1. monoclinic CsRb2InBrCl3 (space group Pm): PET-OMat-S (machine-learned potential) highest zone-centre vibration of the computed cell 133.7 cm⁻¹
2. trigonal Zn2LaAs2 (space group P-3m1): HSE12 volume 22 Å³/atom
3. In3Al3Sb2As4 (space group P3m1), -3% biaxial strain in the (11-20) plane: SG4 lowest optical phonon at the zone centre (negative if imaginary) 24.67 cm⁻¹
4. tetragonal Y3PdAg2 (space group P4/mmm): AM05 theoretical band gap 0.0 eV
5. monoclinic ordered Sn0.5Ge0.5SSe (space group C2): GGA-PBEsol volume 24 Å³/atom
6. tetragonal In2AlAs2Sb (space group I-4m2): PET-MAD-S 1.6 (machine-learned potential) shear modulus (Hill average) 27.57 GPa, Young's modulus (Hill average) 71.13 GPa, elastic constant C11 97.65 GPa, elastic constant C12 28.34 GPa, elastic constant C13 43.71 GPa, elastic constant C33 80.80 GPa
7. LiYSn2 (space group I4/mmm): r2SCAN+D3(BJ)+SOC density of states within about 0.2 eV of the Fermi level 0.313 states/eV per atom, mean Fermi velocity 6.559 10⁵ m/s
8. triclinic TaS2IBr (space group P-1): DD-PBE0+SOC theoretical smallest direct gap 2.550 eV
9. tetragonal AuCuGa2Te4 (space group I-42m): r2SCAN+SOC volume 29 Å³/atom
10. orthorhombic Cs3Au2I (space group Immm): r²SCAN mean electron effective mass 0.51 m_e
11. tetragonal SrCa2Cd (space group P4mm): r²SCAN resistivity from phonons at 300 K (in the basal plane) 20.82 μΩ cm, resistivity from phonons at 300 K (along c) 16.86 μΩ cm, electron-phonon coupling constant λ 0.241, electrons' mean free path at 300 K 10.44 nm
12. In2Ga2BAs5 (space group I-4m2): GFN1-xTB (tight binding) (remark: without LO-TO splitting) highest zone-center phonon frequency 519 cm-1
13. tetragonal Rh2FeAl (space group P4/mmm): GGA-PBEsol lowest optical phonon at the zone centre (negative if imaginary) 126.5 cm⁻¹
14. rhombohedral LaCo2Si (space group R-3m): GGA-PBEsol (remark: without LO-TO splitting) highest zone-center phonon frequency 387 cm-1
15. tetragonal ordered In0.5Al0.5Sb0.25As0.75 (space group P-4m2), +1.5% uniaxial strain along [001], other dimensions held: GGA-PBEsol lowest optical phonon at the zone centre (negative if imaginary) 35.56 cm⁻¹
16. CaMgTl2Cl6 (space group R-3): GAM hole mass (harmonic mean over directions) 2.336 m_e
17. tetragonal In6AlP7 (space group I-4m2): GGA-PBEsol (remark: without LO-TO splitting) highest zone-center phonon frequency 405 cm-1
18. Y4ScAlN6 (space group C2/m): r²SCAN (remark: doubtful: the cell and its end members may not have kept one structure) energy of mixing from Y2ScN3 and Y2AlN3 in the Immm structure 17.18 meV/atom
19. NaLuPo2 (space group R-3m), +2.4% uniaxial strain along [11-20]: r²SCAN static dielectric constant 16
20. cubic Sc2RuPd (space group Fm-3m): r²SCAN density of states within about 0.2 eV of the Fermi level 0.348 states/eV per atom, mean Fermi velocity 5.090 10⁵ m/s, Drude plasma energy (mean over directions) 4.202 eV, resistivity times mean free path, ρλ (mean over directions) 17.53 10⁻¹⁶ Ω m²
21. trigonal Ga5Al3N7P (space group P3m1): MACE-MPA-0 (machine-learned potential) shear modulus (Hill average) 77.06 GPa, Young's modulus (Hill average) 194.7 GPa, elastic constant C11 248.4 GPa, elastic constant C12 84.60 GPa, elastic constant C13 71.83 GPa, elastic constant C33 282.0 GPa
22. CrBiO4 (space group C2/c): r²SCAN theoretical band gap 0.0 eV
23. BeAg2TiSe4 (space group I-4), at 2 GPa: r²SCAN lattice constant a 5.801 Å, lattice constant c 10.75 Å, density 5.403 g/cm³, mean distance to the nearest neighbour 2.338 Å, shortest distance from Se to its first shell of neighbours 2.212 Å, longest distance from Se to its first shell of neighbours 2.636 Å
24. trigonal Pb3Sn3S4Se2 (space group P3m1), -1% uniaxial strain along [0001]: GGA-PBEsol energy relative to the unstrained cell 0.401 meV/atom, uniaxial stress, positive in tension -0.498 GPa
25. rhombohedral CdZn5Te6 (space group R3m): GGA-PBEsol (remark: doubtful) mean electronic relative permittivity 9.012, mean lattice thermal conductivity at 300 K 6.704 W/(m K), lattice thermal conductivity across the c axis at 300 K 7.450 W/(m K), lattice thermal conductivity along the c axis at 300 K 5.212 W/(m K), mean lattice thermal conductivity at 300 K with a single isotope of each element 6.883 W/(m K), long-wavelength refractive index (mean over directions) 3.002
26. CsNbF3 (space group Pm-3m): HSE (remark: doubtful: a missing or small moment may come from starting with too little spin, or none) theoretical band gap 0.0 eV
27. orthorhombic ScZnGaO4 (space group Imma): PET-OMat-S (machine-learned potential) lowest optical phonon at the zone centre (negative if imaginary) 103.9 cm⁻¹, mean lattice thermal conductivity at 300 K 10.17 W/(m K), mean lattice thermal conductivity at 300 K with a single isotope of each element 10.26 W/(m K)
28. trigonal MgZn5S3Se3 (space group P3m1), on the lattice of CdZn5S3Se3: PBEsol+D3 theoretical band gap 1.6 eV
29. rhombohedral SrMgZn2 (space group R3m): r²SCAN lattice constant a 4.453 Å, lattice constant c 17.74 Å, density 3.968 g/cm³, mean distance to the nearest neighbour 2.825 Å
30. tetragonal ordered Zn0.2Hg0.8S0.8Te0.2 (space group I-4): GGA-PBEsol (remark: without LO-TO splitting) highest zone-center phonon frequency 290 cm-1
31. monoclinic InGaAlSb3 (space group Cc): GGA-PBEsol transverse speed of sound in a polycrystal 2.259 km/s, elastic Debye temperature 239.3 K, hole mass (harmonic mean over directions) 0.057 m_e
32. V4Co4SiGe3 (space group P-43m), at 8 GPa: evGW0@PBEsol theoretical smallest direct gap 1.410 eV